Calculated properties

Task: estimate the ωB97M-V without VV10//ωB97X-D3(BJ) result for gaseous GaF2(NH2) (name: amidodifluorogallium) (remark: not checked against measurements).
Answer: mean static electronic polarizability 5.12 Å³

Q: What does rev-vdW-DF2 give for the reaction Ti(N(CH3)2)2* → Ti(N(CH3)2)* + N(CH3)2* on N/Ti-terminated TiN(100)?
A: The Ti-N distance in the transition state (breaking bond) is 3.35 Å, the magnitude of the transition state's imaginary frequency (rigid slab) is 67 cm-1, the net Bader charge on the adsorbate in the transition state is -0.25 e and the zero-point correction to the forward barrier is -0.07 eV.

Task: estimate the HISS result for Al₂O₃/GaN(0001) interface with a nearby nitrogen vacancy (1.5 Å into the GaN from interface 1, the Ga face, (0001), of GaN against Al2O3, total charge +1, reaction: the N vacancy + H2 → 2 H on its cations) (remark: one path at one site in one model; not checked against measurements).
Answer: forward barrier 0.91 eV, reverse barrier 2.01 eV and reaction energy (final less initial state) -1.10 eV

Q: What does r2SCAN+rVV10 give for the reaction H(g) + Br* → HBr(g) (abstraction by a radical) at a surface Si atom on bromine-terminated Si(111) surface (1.15 nm² surface cell) (remark: a structure isn't fully relaxed; its electronic state is in doubt)?
A: The zero-point correction to the activation barrier (from the adsorbed state) is 0.02 eV and the zero-point correction to the transition-state energy (relative to the separated reactants) is 0.15 eV.

Q: What does HSE06 on r2SCAN geometries give for an O atom (bonded to 3 In; to 4 In without the defect; 2.05 Å from the defect) at an O vacancy (charge 0; the missing O was bonded to 4 In; nearest metals In at 1.8 Å, In at 2.2 Å, In at 2.3 Å, In at 2.4 Å and Ga at 3.6 Å) in amorphous oxide of In and Ga in the atomic ratio 3:1 (remark: such values missed their lab check; a learned potential made the glass; the sign means little, as η is near 1)?
A: The quadrupole coupling C_Q of ¹⁷O is -4.16 MHz.

Q: What does r2SCAN-D4//ωB97X-D3(BJ) give for electron-impact ion-pair formation from gas-phase SnH(OH)₂ giving Sn(OH)₂⁺ and H⁻ (remark: not checked against measurements)?
A: The thermochemical threshold energy at 0 K is 9.60 eV.

Task: estimate the r2SCAN+rVV10 result for a free-standing (110) slab of tetragonal (P42/nmc) Hf₀.₅Zr₀.₅O₂ with 6 cation layers (uncapped, strained -1.5% along both in-plane axes, Hf and Zr each occupying every other cation plane, face indexed on a 3.6 × 3.6 × 5.2 Å lattice) (remark: not checked against measurements; it may have no barrier to the lower form; only metastable; the k-mesh can miss a band edge).
Answer: ionisation energy (mean of both faces) 7.64 eV, electron affinity (mean of both faces) 3.70 eV and calculated band gap (counting any surface states) 3.94 eV

Q: What does r²SCAN give for an In atom (bonded to 4 O and 1 H; to 5 O without the defect; 1.94 Å from the defect) at an O vacancy holding one H (charge +1; as H on metal; the missing O was bonded to 3 In and 1 Ga; nearest metals In at 2.0 Å, In at 2.2 Å, In at 2.3 Å, Ga at 2.8 Å and Zn at 3.2 Å) in amorphous In-Ga-Zn oxide (In:Ga:Zn = 3:1:2) (remark: such values missed their lab check, which had only other elements; a learned potential made the glass)?
A: The quadrupole coupling C_Q of ¹¹⁵In is -106 MHz and the field-gradient asymmetry η is 0.78.

Q: What does DD-PBE0 on HSE06 geometries give for an interstitial N atom (Nᵢ) in InGaZnO₄ [P2/m, #10] (Ga and Zn ordered in rows, charge +1, spin 1, about Cs symmetry, nucleus: O with 1 Zn at 2.00 Å and 3 In at 2.14 to 2.17 Å, 2.84 Å from the atom with the most spin, mean of 2 alike) (remark: this charge is never the stable one)?
A: The isotropic ¹⁷O hyperfine coupling a is -3.78 MHz, the axial ¹⁷O hyperfine coupling b (A∥ = a + 2b) is -2.00 MHz, the quadrupole coupling eQVzz/h of ¹⁷O is 0.92 MHz and the net spin on the atom (in its Voronoi cell) is 0.026 electrons.

Task: estimate the r2SCAN+rVV10 result for one N2 molecule in Si₄O₅N₂ in non-crystalline form (lowest-energy site in one cell, centered 2.75 Å from the nearest atom of the pristine glass, shortest contact N–O 2.72 Å) (remark: not checked against measurements; a learned potential made the glass).
Answer: solution energy (from the free gas, negative if bound) -0.11 eV and zero-point correction to the solution energy 0.05 eV

Q: What does TASK give for interstitial H near the Si₃N₄/Al₀.₂₅Ga₀.₇₅N interfaces on both polar faces (1.7 Å into the amorphous Si3N4 from interface 1, the metal face, (0001), of Al0.25Ga0.75N against Si3N4, bonded to 1 N at charge +1, bonded to 1 Ga at charge -1) (remark: one site in one model; shallow levels aren't counted; the defect moves or rebonds away from this site)?
A: The stable charge with the Fermi level at the VBM of Al0.25Ga0.75N is 1 e and the stable charge with the Fermi level at the CBM of Al0.25Ga0.75N is -1 e.

Q: What does GGA-PBEsol give for wurtzite-type ZnO with magnesium substituted on 33.3% of the cation sites ((0001) film, +3% biaxial strain, one Zn₃₂Mg₁₆O₄₈ SQS) (remark: not checked against measurements)?
A: The lattice constant a is 3.342 Å and the lattice constant c is 4.984 Å.